Q: What does DFT-PBEsol give for V_Al (q = 0) (11-fold site) in intermetallic NbCoAl5 [P4/mmm] (relative to the pure elements, supercell of 28 atoms) (remark: doubtful)?
A: The formation enthalpy is 1.70 eV.

Task: estimate the rVV10 result for a (010)-oriented surface of TiNiGe (titanium nickel germanide) [Pnma] (t_film = 7.4 Å) (remark: doubtful: it includes the strain energy of another functional's geometry).
Answer: surface energy per unit area 2.18 J/m^2

Task: estimate the DFT (LDA) result for H_i (q = 0) in In4Se3S [P3m1] (cell size N_atoms = 32) (remark: doubtful: the moment doesn't fit the electron count, so bands are partly filled on this k-mesh).
Answer: M_tot per cell 0.554 Bohr magnetons and highest spin moment of any atom 0.078 Bohr magnetons

Q: What does vdW-DF-cx give for a (100)-oriented surface of CdHg4Se4Te [I-4m2] (t_film = 4.4 Å) (remark: doubtful: it includes the strain energy of another functional's geometry)?
A: The surface energy per unit area is 0.26 J/m^2.